Simulation summary

We ran r²SCAN on an O atom (bonded to 4 Zn; 2.53 Å from the defect) at an O vacancy holding two H (charge 0; as two H on metals; the missing O was bonded to 4 Zn; nearest metals Zn at 1.6 Å, Zn at 2.1 Å, Zn at 2.1 Å, Zn at 2.7 Å and Zn at 3.5 Å) in Ga-Zn-O in the amorphous phase (Ga:Zn at. ratio 1:5) (remark: such values missed their lab check; a learned potential made the glass; includes a lasting rearrangement of the glass) and found that its oxygen-17 quadrupolar coupling C_Q is -2.24 MHz and its ηQ is 0.55.
We ran r²SCAN on an O atom (bonded to 1 Ga and 3 Zn; 2.87 Å from the defect) at interstitial H (charge +1; as a hydroxyl; nearest metals Zn at 2.5 Å, Zn at 2.5 Å, Zn at 2.5 Å, Zn at 2.8 Å and Zn at 2.8 Å) in Ga-Zn-O in the amorphous phase (Ga:Zn at. ratio 1:2) (remark: such values missed their lab check; a learned potential made the glass) and found that its oxygen-17 quadrupolar coupling C_Q is 2.48 MHz and its ηQ is 0.79.
We ran HSE06 on r2SCAN geometries on an O atom (bonded to 2 Ga and 1 Zn; 3.24 Å from the defect) at interstitial H (charge -1; as a hydroxyl; nearest metals Ga at 2.4 Å, Zn at 2.5 Å, Zn at 2.5 Å, Ga at 2.6 Å and Ga at 2.7 Å) in Ga-Zn-O in the amorphous phase (Ga:Zn at. ratio 5:1) (remark: such values missed their lab check; a learned potential made the glass; metals trap two of the electrons; includes a lasting rearrangement of the glass) and found that its oxygen-17 quadrupolar coupling C_Q is 3.88 MHz.
We ran LAK on r2SCAN geometries on an O atom (bonded to 1 In and 3 Zn at 1.90 to 2.58 Å) in amorphous indium gallium zinc oxide with an atomic ratio of In:Ga:Zn = 1:1:2 (defect-free quenched configuration #7) (remark: such values missed their lab check; a learned potential made the glass) and found that its oxygen-17 quadrupolar coupling C_Q is 1.57 MHz.
We ran r²SCAN on an O atom (neighbours Zn at 1.93 Å (which has 4 O), Zn at 2.04 Å (4 O), In at 2.20 Å (5 O), In at 2.43 Å (6 O); 2.5 Å from the defect) at an O vacancy holding one H (charge +1; as H on metal; the missing O was bonded to 2 In and 2 Zn; nearest metals Zn at 1.9 Å, In at 2.1 Å, In at 2.2 Å, Zn at 2.3 Å and Zn at 3.0 Å) in amorphous In-Zn oxide (In:Zn = 1:1) (remark: such values missed their lab check; a learned potential made the glass) and found that its oxygen-17 quadrupolar coupling C_Q is -2.40 MHz and its ηQ is 0.41.
When an O atom (bonded to 1 In and 2 Ga; 3.77 Å from the defect) at interstitial H (charge +1; as a hydroxyl; nearest metals Ga at 2.4 Å, Ga at 2.5 Å, Ga at 2.9 Å, Ga at 2.9 Å and In at 3.4 Å) in amorphous indium gallium zinc oxide with an atomic ratio of In:Ga:Zn = 2:3:1 is calculated with HSE06 on r2SCAN geometries (remark: such values missed their lab check; a learned potential made the glass), the oxygen-17 quadrupolar coupling C_Q is 6.02 MHz.
We ran HSE06 on r2SCAN geometries on an O atom (bonded to 1 Ga and 3 Zn; 3.52 Å from the defect) at an O vacancy holding two H (charge 0; as two H on metals; the missing O was bonded to 2 Ga and 1 Zn; nearest metals Ga at 1.7 Å, Ga at 2.9 Å, Ga at 3.1 Å, Zn at 3.6 Å and Ga at 3.7 Å) in amorphous Ga-Zn oxide (Ga:Zn = 1:1) (remark: such values missed their lab check; a learned potential made the glass; includes a lasting rearrangement of the glass) and found that its oxygen-17 quadrupolar coupling C_Q is -3.65 MHz.
We ran LAK on r2SCAN geometries on an O atom (bonded to 2 In and 2 Zn; 3.53 Å from the defect) at an O vacancy holding one H (charge +1; as H on metal; the missing O was bonded to 4 In; nearest metals In at 2.0 Å, In at 2.3 Å, In at 2.5 Å, In at 2.9 Å and Zn at 3.4 Å) in In-Zn-O in the amorphous phase (In:Zn at. ratio 5:1) (remark: such values missed their lab check; a learned potential made the glass) and found that its oxygen-17 quadrupolar coupling C_Q is 2.76 MHz.
We ran HSE06 on r2SCAN geometries on an O atom (bonded to 2 In and 2 Zn; 3.83 Å from the defect) at interstitial H (charge -1; as a hydroxyl; nearest metals Zn at 2.7 Å, In at 2.7 Å, Zn at 2.8 Å, Zn at 3.1 Å and Zn at 3.1 Å) in In-Zn-O in the amorphous phase (In:Zn at. ratio 1:2) (remark: such values missed their lab check; a learned potential made the glass; it may ionize in a larger cell; metals trap two of the electrons, and in HSE06 such forms are almost never as stable as charge +1; includes a lasting rearrangement of the glass) and found that its oxygen-17 quadrupolar coupling C_Q is 2.97 MHz.
We ran HSE06 on r2SCAN geometries on an O atom (of a hydroxyl; neighbours Zn at 2.00 Å (which has 4 O), Zn at 2.08 Å (5 O), In at 2.30 Å (6 O); H at 0.976 Å; 0.98 Å from the defect) at interstitial H (charge -1; as a hydroxyl; nearest metals Zn at 2.4 Å, Zn at 2.5 Å, In at 2.7 Å, In at 2.8 Å and In at 3.0 Å) in amorphous In-Zn oxide (In:Zn = 2:1) (remark: such values missed their lab check; a learned potential made the glass; metals trap two of the electrons, and in HSE06 such forms are almost never as stable as charge +1; includes a lasting rearrangement of the glass) and found that its oxygen-17 quadrupolar coupling C_Q is -5.95 MHz and its ηQ is 0.46.
When an O atom (bonded to 1 In and 3 Zn; 3.75 Å from the defect) at an O vacancy holding one H (charge +1; as H on metal; the missing O was bonded to 1 In and 3 Zn; nearest metals Zn at 2.0 Å, Zn at 2.2 Å, In at 2.6 Å, Zn at 2.7 Å and Zn at 3.2 Å) in In-Zn-O in the amorphous phase (In:Zn at. ratio 1:5) is calculated with r²SCAN (remark: such values missed their lab check; a learned potential made the glass), the oxygen-17 quadrupolar coupling C_Q is -2.73 MHz and the ηQ is 0.08.
When an O atom (of a hydroxyl; neighbours Ga at 1.96 Å (which has 5 O), Ga at 1.99 Å (5 O); H at 0.988 Å; 0.99 Å from the defect) at interstitial H (charge -1; as a hydroxyl; nearest metals Ga at 2.4 Å, Ga at 2.6 Å, Ga at 2.6 Å, Ga at 2.7 Å and Ga at 2.8 Å) in a-Ga2O3 is calculated with r²SCAN (remark: such values missed their lab check; a learned potential made the glass; metals trap two of the electrons; includes a lasting rearrangement of the glass), the oxygen-17 quadrupolar coupling C_Q is -4.82 MHz and the ηQ is 0.80.